## IBr₃Cl₄ (Pm)
HSE06+D3(BJ) results
calculated band gap: 3.18 eV

## Ru2Ir2Co (Immm)
HSE06 results
calculated band gap: 0.00 eV

## InGaO₃ (Pcca)
HSE06 results
calculated band gap: 2.99 eV
measured: InGaO3 (β-Ga2O3 type, C2/m): band gap = 3.3 eV (approximate)

## CoZnI₃Br (P1)
SCAN0 results
calculated band gap: 4.42 eV

## CaC2 (P42/mnm)
HSE06 results
calculated band gap: 3.16 eV

## Cd₃Be₃S₂Se₄ (P3m1)
r2SCAN results
calculated band gap: 1.59 eV

## LiGe₂H₃O₅ (P1)
optB88-vdW results
calculated band gap: 2.10 eV

## Sr₅EuMg₂Ag₄ (I4/mmm)
HISS results
calculated band gap: 0.00 eV

## Nb2Au (P4/nmm)
MS-PBEl results
calculated band gap: 0.00 eV

## ordered Sn₀.₅Ge₀.₂Si₀.₃ (Imm2), (100)-plane biaxial strain: -0.8%
OFR2 results
calculated band gap: 0.00 eV

## MgYAu₂Cd₂ (P3̄m1), under biaxial strain of +1.5% in the (0001) plane, other dimensions fixed
r2SCAN results
calculated band gap: 0.00 eV

## ZnInAsSe (R3m)
HSE06 results
calculated band gap: 0.98 eV

## zinc-blende ZnO, (110)-plane biaxial strain: +1.6%
LDA results
calculated band gap: 0.54 eV
measured: unstrained ZnO (zinc blende, F-43m): band gap = 3.27 eV

## GaBP₂ (P3m1), (0001)-plane biaxial strain: -3%
PBEsol+D3(BJ) results
calculated band gap: 0.00 eV

## TiCl4 (I-42m)
PBEsol0 results
calculated band gap: 5.46 eV

## HgMn3Se3Te (P3m1)
mTASK results
remark: not the ground state
calculated band gap: 1.19 eV